Calculated properties

ZrTi in Pmc21; r2SCAN meta-GGA; n(Zr 4d) per atom summed over filled states: 3.2; band center ε_4d − E_F of occupied Zr states: -1.58 eV; n(Ti 3d) per atom summed over filled states: 2.8; band center ε_3d − E_F of occupied Ti states: -1.29 eV
Rb4ScSbCl12 in P4/mmm; r2SCAN+rVV10; n(Cl 3p) per atom summed over filled states: 5.5; occupied Cl 3p band centre relative to the VBM: -1.81 eV
NaAgPdF6 in P-31c; r2SCAN meta-GGA; n(Ag 4d) per atom summed over filled states: 9.8; occupied Ag 4d band centre relative to the VBM: -0.93 eV; n(Pd 4d) per atom summed over filled states: 7.6; occupied Pd 4d band centre relative to the VBM: -4.12 eV; n(F 2p) per atom summed over filled states: 5.6; occupied F 2p band centre relative to the VBM: -3.92 eV
PdP3O9 in P-1; r2SCAN meta-GGA; n(Pd 4d) per atom summed over filled states: 8.1; occupied Pd 4d band centre relative to the VBM: -3.11 eV; n(P 3p) per atom summed over filled states: 1.0; occupied P 3p band centre relative to the VBM: -6.71 eV; n(O 2p) per atom summed over filled states: 4.8; occupied O 2p band centre relative to the VBM: -4.23 eV
La2GeO4Se in Pbcm; r2SCAN meta-GGA; n(La 5d) per atom summed over filled states: 1.2; occupied La 5d band centre relative to the VBM: -4.10 eV; n(La 4f) per atom summed over filled states: 0.2; occupied La 4f band centre relative to the VBM: -3.25 eV; n(Ge 4s) per atom summed over filled states: 0.5; occupied Ge 4s band centre relative to the VBM: -8.82 eV
Fe2Ni5 in C2/c; r2SCAN meta-GGA; n(Fe 3d) per atom summed over filled states: 6.6; band center ε_3d − E_F of occupied Fe states: -3.46 eV; n(Ni 3d) per atom summed over filled states: 8.8; band center ε_3d − E_F of occupied Ni states: -2.43 eV
C19H13CoNO5 in C2/c; r2SCAN+rVV10; n(C 2p) per atom summed over filled states: 2.6; occupied C 2p band centre relative to the VBM: -5.99 eV; n(O 2p) per atom summed over filled states: 4.7; occupied O 2p band centre relative to the VBM: -4.63 eV
TiSbS4 in C2/m; r2SCAN+rVV10; n(Ti 3d) per atom summed over filled states: 2.6; band center ε_3d − E_F of occupied Ti states: -2.99 eV; n(Sb 5s) per atom summed over filled states: 1.6; band center ε_5s − E_F of occupied Sb states: -9.70 eV; n(Sb 5p) per atom summed over filled states: 2.4; n(S 3p) per atom summed over filled states: 4.6